formula; case; functional; remark; nearest-neighbor distance from the molecule's H to inhibitor O [Å]; z-position of the precursor Mo relative to the top heavy atom of the undisturbed layer [Å]; q_Bader of the adsorbed molecule [e]
a-Al2O3 with a surface OH coverage of 7.2 per nm²; "bis(cyclopentadienyl)dihydridomolybdenum adsorbed on a full inhibitor layer of acetic acid (bound by AcOH + OH* → C2H3O2* + H2O; 5.4 per nm²), simulation cell cross-section 1.11 nm²"; r²SCAN+rVV10; "one patch of a glass that a learned potential made; the reference layer relaxed to a lower form; the slab has a lower form"; 2.29; 2.7; 0.00
amorphous Si3N4 with 4.3×10¹⁴ cm⁻² NH2 and 4.3×10¹⁴ cm⁻² NH; "bis(acetylacetonato)dioxomolybdenum adsorbed on a full inhibitor layer of acetylacetone (enol) (bound by Hacac + NH2* → C5H7O2* + NH3; 3.4 per nm²), simulation cell cross-section 1.16 nm²"; r²SCAN+rVV10; "crowded by its periodic images; one patch of a glass that a learned potential made; the slab has a lower form"; 2.40; 1.6; -0.02